DFT results

When Ti2Ni in I4/mmm (on the lattice of Ti2Pd) is calculated with DFT-LDA, the calculated electronic band gap is 0.00 eV. When tetragonal Cu₂InGaTe₄ (copper indium gallium telluride) in I4̄2m is calculated with PET-MAD-S 1.6 (machine-learned potential), the volume is 28.8 Å³/atom. We ran DFT (r2SCAN) on cubic SrHfF₆ (strontium hafnium fluoride) in Fm3̄m (started as R-3) and found that its lowest optical phonon frequency at Γ (imaginary shown as negative) is 20.79 1/cm, its ε∞ (isotropic average) is 1.819, its orientationally averaged refractive index in the long-wavelength limit is 1.349 and its ne − no is 0.000. When monoclinic intermetallic Mn₂Fe₃ in C2/m is calculated with PBEsol+SOC, the DOS within ~0.2 eV of EF is 1.415 states/eV per atom, the highest spin moment of any atom is 2.021 Bohr magnetons and the magnitude of the largest atomic orbital magnetic moment is 0.043 Bohr magnetons. We ran PBEsol+D3(BJ) on Na3AuO in Pm-3m and found that its conduction-band effective mass is 0.22 m_e. When monoclinic Na₄SiCN₄ in C2/m is calculated with DFT (PBEsol), the lowest optical phonon frequency at Γ (imaginary shown as negative) is 95.84 1/cm. When orthorhombic Ga₃AlPAs₃ in Pmm2 (-1.5% uniaxial strain along [010]) is calculated with DFT (PBEsol), the calculated min. direct gap is 0.930 eV. We ran DFT (PBEsol) on La3AuGa2 in P4/mmm (-1.5% biaxial strain in the (001) plane) and found that its DOS within ~0.2 eV of EF is 0.915 states/eV per atom, its energy relative to the unstrained structure is 2.226 meV/atom and its mean in-plane stress (negative in compression) is -0.633 GPa. We ran SCAN on cubic intermetallic ScAuZnAl in F4̄3m and found that its volume is 16.5 Å³/atom. When tetragonal Ba₂MnZn₂P₂O₂ in I4/mmm is calculated with DFT (PBEsol), the volume is 17.6 Å³/atom. When tetragonal intermetallic TaCuGa₂ in P4/mmm is calculated with WC, the DOS within ~0.2 eV of EF is 0.222 states/eV per atom and the average electron speed at the Fermi level is 7.513 10⁵ m/s. When tetragonal intermetallic La₂CdAl₇ in P4mm is calculated with r2SCAN+rVV10, the volume is 21.5 Å³/atom.